First-principles data

titanium monosilicide [No. 123] | MS2 | cell volume per atom: 14.4 Å³/atom
Al4NSb3 [No. 121], +1.5% strain applied along the [110] axis | MACE-MPA-0 (machine-learned potential) | cell volume per atom: 23.5 Å³/atom